Simulation summary

When InGaAl2N4 [R-3m, rhombohedral] (+2% biaxial strain parallel to (0001)) is calculated with r2SCAN, the energy relative to the unstrained cell is 13.68 meV/atom and the mean in-plane stress, positive in tension is 11.17 GPa.